Calculated properties

With r2SCAN, we obtain for Ca2CuF8 (space group C2/m) a stiffness coefficient c44 of 14.6 GPa, a stiffness coefficient c55 of 49.4 GPa, a stiffness coefficient c66 of 8.9 GPa, a stiffness coefficient c15 of 3.6 GPa, a stiffness coefficient c25 of 12.7 GPa and a stiffness coefficient c35 of 1.9 GPa. Calculations on BaSnF₄ (barium tetrafluorostannate) (space group Amm2) with r2SCAN yield an average Bader volume of Ba of 24.9 Å³, an average Bader volume of Sn of 22.3 Å³ and an average Bader volume of F of 16.1 Å³. With r2SCAN+U, we obtain for Sr₄CoHfO₈ (space group Cmmm) an E(VB) − E(VB−1) in the spin channel of the valence-band maximum of 0.00 eV. With r2SCAN+rVV10 shifted to the HSE06 gap, we obtain for LiTlI₄ (space group I-4) a static refractive index n(0) of 2.25, a clamped-ion dielectric permittivity ε(∞) of 5.05, an index of refraction at 589 nm of 2.69, an optical anisotropy Δn in the long-wavelength limit of 0.006, an optical anisotropy Δn (589 nm) of 0.075 and a direct optical absorption onset E_onset at 1 μm⁻¹ of 2.17 eV. Calculations on (C₃H₅ON₂)(NO₃) (space group Cc) with r2SCAN + spin-orbit coupling yield a spin splitting of the valence band of 2 meV and a CB spin splitting of 0.00 meV. Calculations on Ti2(PO4)2(SeO4) (space group Cc) with r2SCAN yield an effective mass of electrons at an angle of 11° to the crystallographic a axis of 4.5 m_e, an electron effective mass along [010] of 8.0 m_e and a conduction-band effective mass at 11° from the normal to the (001) plane of 11 m_e. Calculations on LaMg₂GaN (space group Cmcm) with r2SCAN yield a Ga 4p orbital occupancy per atom of 3.3, a barycentre of the filled part of the Ga 4p band referenced to the Fermi energy of -1.85 eV, a N 2p orbital occupancy per atom of 4.4 and a barycentre of the filled part of the N 2p band referenced to the Fermi energy of -2.90 eV. With r2SCAN, we obtain for TiVMnN (space group I4mm) an average Bader volume of Ti of 9.3 Å³, an average Bader volume of V of 11.7 Å³, an average Bader volume of Mn of 14.5 Å³ and an average Bader volume of N of 10.9 Å³. With r2SCAN, we obtain for LaMg₂InSi (space group I4mm) a total magnetic moment per atom of 0.06 Bohr magnetons per atom. With r2SCAN, we obtain for Ca₈Ag₂Bi (space group C2/m) an Ag 4d orbital occupancy per atom of 9.9, a barycentre of the filled part of the Ag 4d band referenced to the Fermi energy of -5.19 eV, a Bi 6s orbital occupancy per atom of 1.9, a barycentre of the filled part of the Bi 6s band referenced to the Fermi energy of -11.02 eV, a Bi 6p orbital occupancy per atom of 4.9 and a barycentre of the filled part of the Bi 6p band referenced to the Fermi energy of -2.56 eV. With r2SCAN, we obtain for Ba₉Mg₄N (space group I4/m) a d ln M/d ln V of 0.44 and a hydrostatic bulk modulus of 13.8 GPa. With r2SCAN+rVV10, we obtain for C₃₄H₃₂CoN₆O₆ (space group P-1) a stiffness coefficient c24 of 7.5 GPa, a stiffness coefficient c25 of -5.6 GPa, a stiffness coefficient c26 of -3.2 GPa, a stiffness coefficient c34 of 7.8 GPa, a stiffness coefficient c35 of -10.1 GPa and a stiffness coefficient c36 of -10.2 GPa. Calculations on CsAgFe₂I₈ (space group P-3) with r2SCAN+U+rVV10 yield a d_NN(Fe–I) of 2.55 Å, a d_NN(Ag–I) of 3.00 Å and a d_NN(Cs–I) of 4.15 Å. Calculations on PdAgAu₄ (space group C2/m) with r2SCAN yield a ħω_p of 7.12 eV, a r.m.s. Fermi speed of 11.3 ×10⁵ m/s, a bulk resistivity × electron mean free path of 11.3 ×10⁻¹⁶ Ω m², a plasma frequency along the direction where it is lowest of 6.68 eV, a largest principal value of ω_p of 7.44 eV and a ρλ along the most favorable axis of 10.8 ×10⁻¹⁶ Ω m². With r2SCAN+rVV10 shifted to the HSE06 gap, we obtain for C₇H₁₁KO₉S (space group P-1) a direct optical absorption onset E_onset at 1 μm⁻¹ of 4.29 eV, a calculated absorption onset energy minus bandgap of 0.04 eV, a direct optical absorption onset E_onset at 10 μm⁻¹ of 4.29 eV, a coefficient of direct absorption for 589 nm light of 0.00 per μm and an ideal solar cell efficiency for a 0.5 μm thick absorber with direct absorption only of 0.0 %. Calculations on Ba6Cu2Sn7 (space group C2/m) with r2SCAN yield a Ba 5p orbital occupancy per atom of 6.0, a barycentre of the filled part of the Ba 5p band referenced to the Fermi energy of -13.69 eV, a Cu 3d orbital occupancy per atom of 9.8, a barycentre of the filled part of the Cu 3d band referenced to the Fermi energy of -2.61 eV, a Sn 5s orbital occupancy per atom of 1.7 and a barycentre of the filled part of the Sn 5s band referenced to the Fermi energy of -6.77 eV.